Computed values

- five-coordinate site of α-AlF$_3$(01$\bar{1}$2), reaction Al* + PMe3(g) → Al(PMe3)* at a top Al atom (originally bonded to 5 F), 1.92 nm² supercell: RPBE//r2SCAN+rVV10 (remark: not checked against measurements) energy of reaction for ligand uptake -0.87 eV
- fluorinated ($\bar{1}$11)-oriented slab of monoclinic ZrO$_2$ with 18.0 × 10¹⁴ fluorine atoms per cm², reaction Zr* + F* + H(Me2amd)(g) → Zr(Me2amd)* + HF(g) (Me2amd = N,N'-dimethylacetamidinate) at a top Zr atom (originally bonded to already come out onto the surface, 6.4 Å from its site, and has 6 F), rebuilt surface structure, A$_{cell}$ = 1.33 nm²: ωB97M-V//r2SCAN+rVV10 (remark: not checked against measurements; includes a rearrangement of the surface; the surface has many rebuilt forms, and lower ones may exist; the surface is metastable, as it has a lower form) energy of reaction for ligand uptake -0.30 eV
- HfF4(100), reaction Hf* + PMe3(g) → Hf(PMe3)* at a top Hf atom (originally bonded to 6 F), 1.52 nm² cell: ωB97M-V//r2SCAN+rVV10 (remark: not checked against measurements) energy of reaction for ligand uptake -1.73 eV
- fluorinated monoclinic HfO2(-111), with 18.3 F per nm², reaction Hf(C2H5)* + F* + C2H6(g) → Hf(C2H5)2* + HF(g) at a top Hf atom (originally bonded to already come out onto the surface, 6.3 Å from its site, and has 6 F), in a rebuilt form of the surface, 1.31 nm² cell: RPBE//r2SCAN+rVV10 (remark: not checked against measurements; the surface has many rebuilt forms, and lower ones may exist; the surface is metastable, as it has a lower form) energy of reaction for ligand uptake 2.73 eV
- clean (10$\bar{1}$0) facet of wurtzite-structure ZnO, reaction Zn(CF3COO)* + CF3COOH(g) → Zn(CF3COO)2* + H* (on O) at a top Zn atom (originally bonded to 3 O), 1.34 nm² supercell: rev-vdW-DF2//r2SCAN+rVV10 (remark: not checked against measurements; a state may be metastable) energy of reaction for ligand uptake -1.70 eV
- ZnF$_2$(110) surface, reaction Zn* + F* + Hhfac(g) → Zn(hfac)* + HF(g) at a top Zn atom (originally bonded to 5 F), 1.65 nm² supercell: r2SCAN+rVV10 (remark: not checked against measurements) energy of reaction for ligand uptake -0.64 eV
- (100) face of β-ZrF$_4$, reaction Zr(OiPr)2* + F* + iPrOH(g) → Zr(OiPr)3* + HF(g) at a top Zr atom (originally bonded to 6 F), 1.54 nm² supercell: RPBE//r2SCAN+rVV10 (remark: not checked against measurements; a state may be metastable) energy of reaction for ligand uptake 1.54 eV
- chlorinated monoclinic HfO2(-111), with 9.2 Cl per nm², reaction Hf(SCH3)* + Cl* + CH3SH(g) → Hf(SCH3)2* + HCl(g) at a top Hf atom (originally bonded to 4 O and 3 Cl), 1.31 nm² cell: r2SCAN+rVV10 (remark: not checked against measurements; includes the strain of a crowded layer; may include a rearrangement of the surface) energy of reaction for ligand uptake 0.29 eV
- fluorinated β-Ga2O3(010), with 11.6 F per nm², reaction Ga* + F* + HNMe2(g) → Ga(NMe2)* + HF(g) at a top Ga atom (originally bonded to 3 F and 2 O), 1.37 nm² cell: RPBE//r2SCAN+rVV10 (remark: not checked against measurements; the surface is metastable, as it has a lower form) energy of reaction for ligand uptake 0.02 eV
- β-ZrF4(100) with one added ZrF4 unit, reaction ZrCl3* + F* + SiCl4(g) → ZrCl4* + SiFCl3(g) at the added Zr atom (originally bonded to 6 F), 1.54 nm² cell: HSE06-D3(BJ)//r2SCAN+rVV10 (remark: not checked against measurements; a state may be metastable) energy of reaction for ligand uptake -0.19 eV
- a-Al$_2$O$_3$ with an areal fluorine density of 7.2×10¹⁴ cm⁻², reaction Al* + F* + C2H6(g) → Al(C2H5)* + HF(g) at a top Al atom (originally bonded to 2 O and 2 F), 1.11 nm² supercell: r2SCAN+rVV10 (remark: not checked against measurements; one patch of a glass that a learned potential made; the surface is metastable, as it has a lower form) energy of reaction for ligand uptake 1.97 eV
- bare anatase TiO$_2$ (101) slab, reaction Ti* + Hhfac(g) → Ti(hfac)* + H* (on O) at a top Ti atom (originally bonded to 5 O), 1.55 nm² supercell: ωB97M-V//r2SCAN+rVV10 (remark: not checked against measurements) energy of reaction for ligand uptake -1.52 eV
- amorphous AlOF (a-AlOF), reaction AlCl* + F* + SiCl4(g) → AlCl2* + SiFCl3(g) at a top Al atom (originally bonded to 4 F and 2 O), rebuilt surface structure, A$_{cell}$ = 1.39 nm²: HSE06-D3(BJ)//r2SCAN+rVV10 (remark: not checked against measurements; a state may be metastable; one site of one small amorphous model) energy of reaction for ligand uptake -0.15 eV
- InF$_3$(01$\bar{1}$2) surface, reaction InBr* + F* + SiBr4(g) → InBr2* + SiFBr3(g) at a top In atom (originally bonded to 6 F), 1.17 nm² supercell: r2SCAN+rVV10 (remark: not checked against measurements; a state may be metastable) energy of reaction for ligand uptake -0.61 eV
- α-cristobalite SiO$_2$(101) with an F coverage of 4.9 nm⁻², reaction Si* + F* + H2O(g) → Si(OH)* + HF(g) at a top Si atom (originally bonded to 3 O and 1 F), 1.63 nm² supercell: rev-vdW-DF2//r2SCAN+rVV10 (remark: not checked against measurements) energy of reaction for ligand uptake 0.32 eV
- clean MgO(100) surface, reaction Mg(tfac)* + Htfac(g) → Mg(tfac)2* + H* (on O) (tfac = trifluoroacetylacetonate) at a top Mg atom (originally bonded to 5 O), 1.41 nm² supercell: HSE06-D3(BJ)//r2SCAN+rVV10 (remark: not checked against measurements; a state may be metastable; crowded by its periodic images) energy of reaction for ligand uptake -1.37 eV
- CoCl$_2$(10$\bar{1}$4) surface, reaction Co* + Cl* + CH4(g) → Co(CH3)* + HCl(g) at a top Co atom (originally bonded to 5 Cl), 1.49 nm² supercell: r2SCAN+rVV10 (remark: not checked against measurements; another spin state is close in energy) energy of reaction for ligand uptake 2.53 eV
- β-Si3N4(0001) with 6.0 F and 6.0 NH per nm², reaction Si* + F* + Sn(acac)2(g) → Si(acac)* + SnF(acac)(g) at a top Si atom (originally bonded to 3 N and 1 F), 1.50 nm² cell: ωB97M-V//r2SCAN+rVV10 (remark: not checked against measurements) energy of reaction for ligand uptake 0.26 eV
- fivefold-coordinated site on GaF$_3$(01$\bar{1}$2), reaction Ga(hfac)2* + F* + Hhfac(g) → Ga(hfac)3* + HF(g) at a top Ga atom (originally bonded to 5 F), 2.01 nm² supercell: rev-vdW-DF2//r2SCAN+rVV10 (remark: not checked against measurements; a state may be metastable; crowded by its periodic images) energy of reaction for ligand uptake 0.78 eV
- bare bixbyite In2O3(111), reaction In* + CH3SH(g) → In(SCH3)* + H* (on O) at a top In atom (originally bonded to 5 O), 1.78 nm² cell: rev-vdW-DF2//r2SCAN+rVV10 (remark: not checked against measurements; a state may be metastable) energy of reaction for ligand uptake -0.86 eV
- fluorinated rutile SnO2(110), with 9.3 F per nm², reaction SnCl2* + F* + HCl(g) → SnCl3* + HF(g) at a top Sn atom (originally bonded to 5 O and 1 F), 1.29 nm² cell: rev-vdW-DF2//r2SCAN+rVV10 (remark: not checked against measurements; a state may be metastable; sensitive to the slab's thickness) energy of reaction for ligand uptake -0.19 eV
- LaF3(0001), reaction La(NMe2)2* + F* + HNMe2(g) → La(NMe2)3* + HF(g) at a top La atom (originally bonded to 9 F), 1.33 nm² cell: rev-vdW-DF2//r2SCAN+rVV10 (remark: not checked against measurements; a state may be metastable) energy of reaction for ligand uptake 2.16 eV
- ScF$_3$(100) (6-fold coordinated site), reaction Sc(CH3)* + F* + CH4(g) → Sc(CH3)2* + HF(g) at a top Sc atom (originally bonded to 6 F), 1.62 nm² supercell: ωB97M-V//r2SCAN+rVV10 (remark: not checked against measurements) energy of reaction for ligand uptake 2.88 eV